DFT results

(101)-oriented alpha-cristobalite SiO₂ with 4.9 Q3 Si-OH surface sites per nm², band of the O-H stretch of weakly hydrogen-bonded OH bonded to Si (the higher in wavenumber of 2 such; 3 modes per cell) at the reacting site before the step O-H* + MoCl5 → O-MoCl4* + HCl, 1.6 nm² cell by r2SCAN+rVV10 (remark: such values missed their lab check in r2SCAN+rVV10) → mean harmonic wavenumber weighted by IR intensity 3772 cm^-1, ω_harm (D in place of H) 2747 cm^-1
ferroelectric orthorhombic HfO₂, oxygen-site vacancy adjacent to a carbon dopant on an oxygen site, charge -2, at a 4-fold site of O, C1 symmetry, local vibrational mode: the only one by r2SCAN (remark: its lab check passed, but had no case like this; may lie within the host's longitudinal optical band) → harmonic wavenumber 833 cm^-1, harmonic LVM frequency (defect carbon as ¹³C instead of ¹²C) 808 cm^-1